Simulation summary

With r2SCAN+rVV10, we obtain for RbV3Sb5 (P6/mmm) a reflectivity at 450 nm of 39 %, a reflectivity at 550 nm of 39 %, a reflectivity at 633 nm of 41 % and a reflectivity at 650 nm of 42 %.

Calculations on CoNi3Ir2 (Fddd) with r²SCAN yield a Co local moment of 1.94 μB and an Ir local moment of 0.56 μB.